Calculated properties

RPBE ΔSCF on r2SCAN+rVV10 geometries predicts that an N atom (in C11H24N3Zr, which has no bond to the surface; bonded to H, 2 C and Zr) of reacted ZrCp(NMe2)3 (turned into C11H24N3Zr (with H from the slab, with no bond to the surface)) on Ru(0001) with one fcc-bound H atom per top-layer Ru atom (adsorbate coverage of 0.99 per nm²) (remark: its lab check passed, but had no case like this; other products may be lower; the hole is probably overscreened in this small cell; a charge-transfer final state, so the main line may lie higher) has a N 1s core-level binding energy relative to E_F (calibrated against one experimental peak) of 400.65 eV.
ωB97M(2)//PBE0-D3(BJ) predicts that the gas-phase reaction GaF3(SMe2) → GaF3 + Me2S (remark: this method missed its lab check) has a bond dissociation enthalpy at 298 K of 127.2 kJ mol⁻¹.
r²SCAN gives a pair made of hydrogen in an interstitial position and hydrogen in an interstitial position in GaAs (charge 0, Cs but nearly D2d symmetry, local vibrational mode: the highest of 4, mainly a stretch of H-H) a deuterium isotope shift of the vibrational frequency in the harmonic approximation (both defect H atoms replaced by D) of -1207.6 cm^-1 and a ν(H)/ν(D) (harmonic, H → D at both defect H atoms) of 1.414.
PBE0-D3(BJ) on r2SCAN+rVV10 geometries predicts that the reaction Zr-O + H2 → Zr-H + H-O of one molecule with one Zr-O bond in ZrO2 (amorphous) (single site chosen for a low-energy product: bond length 2.16 Å, Zr under attack bound to 6 O, departing O bound to 3 Zr with angles of 101° and 102° to that bond) (remark: a learned potential made the glass; the attacked bond doesn't fully break) has a theoretical zone-centre energy gap of the cell at the reaction's saddle point of 5.77 eV and a theoretical E_g (supercell, Γ, product state) of 5.42 eV.